When bilayer NiS2 is calculated with r²SCAN+rVV10, the normal stiffness is 62.2 GPa/nm, the shear stiffness is 73.4 GPa/nm and the gap between the layers' outermost nuclei is 2.31 Å.
We ran r²SCAN on the CaAuGa (201) surface in Pnma and found that its surface energy is 0.92 J/m2.
We ran r²SCAN+rVV10 on Fd-3m Ge(110)/Fd-3m La2Zr2O7(110) and found that its work of separation is 0.927 J/m², its shortest distance across is 1.89 Å and its interface dipole is 1.61 eV.
We ran r²SCAN+rVV10 with HSE06 band edges on the Fm-3m Ir(100)/F-43m GaSb(100) contact (remark: this method failed a lab check: a barrier's change between two metals on one substrate) and found that its electron barrier is 0.680 eV and its hole barrier is -0.0652 eV.
When Os(0001) on a La-ended X1 oxyorthosilicate-structured La2SiO5(010) substrate is calculated with r²SCAN+rVV10 (remark: this method failed a lab check: a work of adhesion's change between two substrates), the work of separation is 1.11 J/m², the work of adhesion (at most twice the metal's surface energy) is 1.11 J/m² and the contact angle is 134 degrees.
We ran HSE06 with spin–orbit coupling on Al0.1875Ga0.8125As0.25P0.75/GaP on GaP(110) and found that its electron barrier from the first layer into the second is 0.158 eV, its hole barrier from the first layer into the second is 0.120 eV, its theoretical first layer's gap is 1.94 eV and its theoretical second layer's gap is 2.22 eV.
We ran r²SCAN with HSE06 band edges on AlBe on top of a-Al2O3 (remark: a learned potential made the glass; doubtful) and found that its hole barrier is 4.77 eV.
In the lab, the interface of InP with GaAs shows a conduction band offset of 0.43 eV (in size). When the F-43m InP(100)/F-43m GaAs(100) interface, lattice match 2 is calculated with r²SCAN+rVV10 with HSE06 band edges, the valence offset (film less substrate) is -0.443 eV and the conduction offset (film less substrate) is -0.367 eV.
We ran r²SCAN+rVV10 on Fdd2 Ba3P4(110)/I-42d CdSnAs2(100) and found that its work of separation is 0.932 J/m², its shortest distance across is 2.41 Å and its interface dipole is -1.66 eV.
When Pnma CoB(001)/P63mc CdS(10-10) is calculated with r²SCAN+rVV10 (remark: this method failed a lab check: work of separation), the work of separation is 1.50 J/m².
When Fm-3m Rb2S(110) on F-43m GaAs(110) is calculated with r²SCAN+rVV10 with HSE06 band edges, the valence offset (film less substrate) is -1.78 eV and the conduction offset (film less substrate) is -0.124 eV.
When Mo3Cr on top of a-HfO2 is calculated with r²SCAN (remark: a learned potential made the glass), the work function of the parted electrode is 4.04 eV and the unrelaxed work of separation is 2.72 J/m².